alpha-SnO (space group P4/nmm), -2% uniaxial strain along [110]; rVV10; wavenumber of the lowest-lying optical phonon at the Brillouin zone centre (negative if imaginary): 107.5 cm^-1
WPt2Cu (space group P4/mmm); HSE06 hybrid DFT; wavenumber of the lowest-lying optical phonon at the Brillouin zone centre (negative if imaginary): 103.4 cm^-1
MoZnAl2 (space group I-4m2); r²SCAN+rVV10; V/N: 14.4 Å^3/atom
CsAg2RhF6 (space group R-3); DFT (PBEsol); second-order elastic constant C33: 39.71 GPa; second-order elastic constant C44: 12.57 GPa; ν_VRH: 0.383; longitudinal wave speed c_L in a polycrystal: 3.181 km/s; transverse elastic wave velocity in the polycrystal: 1.387 km/s; θ_D from the mean sound velocity: 179.9 K
BaAl2Se2Te2 (space group Cccm), +1% uniaxial strain along [100]; DFT (PBEsol); V/N: 31.5 Å^3/atom
LaTiPt2Ge2 (space group P-3m1); SevenNet-l3i5 (machine-learned potential); incompressibility: 116 GPa
Li2YScS4 (space group P2/m); DFT (PBEsol); V/N: 18.5 Å^3/atom
Rb2SeBr4 (space group I4/mmm); HSE06 hybrid DFT; theoretical E_gap: 2.90 eV
ScTiPt4Al2 (space group P4/mmm), on the lattice of ScTiNi4Al2; MACE-MPA-0 (machine-learned potential) (remark: without LO-TO splitting); highest phonon wavenumber at q = 0 (without LO–TO splitting): 418 cm^-1
Cs2TiF6 (space group P-3m1); DFT (PBEsol); wavenumber of the lowest-lying optical phonon at the Brillouin zone centre (negative if imaginary): 53.69 cm^-1
V3GaO8 (space group Cm); DFT (PBEsol); V/N: 11.1 Å^3/atom
Mg4ZnS5 (space group I-4m2); HSE06 hybrid DFT (remark: doubtful: it includes the strain energy of another functional's geometry); enthalpy of formation: -1.42 eV/atom
HfZrCoNi (space group Amm2); HSE12s; theoretical E_gap: 0.00 eV
TiNbZn2 (space group P4/mmm), +1% uniaxial strain along [100]; HSE12; V/N: 15.6 Å^3/atom
trigonal Li2ZrF6; GW (G₀W₀@r²SCAN); theoretical E_g^dir: 11.19 eV
IrZn2Ge (space group P63/mmc); DFT (PBEsol); second-order elastic constant C33: 261.7 GPa; second-order elastic constant C44: 44.32 GPa; ν_VRH: 0.337; longitudinal wave speed c_L in a polycrystal: 4.613 km/s; transverse elastic wave velocity in the polycrystal: 2.286 km/s; θ_D from the mean sound velocity: 308.1 K
BaRh2GeAs (space group I4mm), -1.5% biaxial strain in the (001) plane; MACE-MPA-0 (machine-learned potential); V/N: 21.9 Å^3/atom
ScInN2 (space group Cm); HSE06 hybrid DFT (remark: without LO-TO splitting); highest phonon wavenumber at q = 0 (without LO–TO splitting): 622 cm^-1
rock-salt BaO (space group Fm-3m), +1.2% biaxial strain in the (001) plane; DSH; theoretical E_gap: 4.62 eV [measured: unstrained BaO (Fm-3m): band gap 4.2 eV (single crystal)]
Ti3C2 (space group C2/m); HSE06 hybrid DFT; theoretical E_gap: 0.00 eV
Ba2GaSbO6 (space group Fm-3m); DFT-LDA; wavenumber of the lowest-lying optical phonon at the Brillouin zone centre (negative if imaginary): 88.74 cm^-1
Cs2LiBiCl6 (space group Fm-3m); DFT (PBEsol); wavenumber of the lowest-lying optical phonon at the Brillouin zone centre (negative if imaginary): 25.47 cm^-1
MoCo (space group Pmma); HSE06 hybrid DFT; V/N: 12.4 Å^3/atom
Fr2ZnF4 (space group I4/mmm); HSEsol+SOC; theoretical E_gap: 6.26 eV